First-principles data

NaPrTe2 (I41/amd)
functional: G0W0 from r²SCAN
remark: 4f levels left out
calculated electronic energy gap Eg in the G0W0 approximation: 2.21 eV